Computed values

| crystal | space group | theory | shear modulus [GPa] | Young's modulus [GPa] |
|---|---|---|---|---|
| L12 ScRh₃ | - | r2SCAN+rVV10 | 96 | 249 |
| SrMg4Sn2 | P42/mnm | DFT-r2SCAN | 24 | 61 |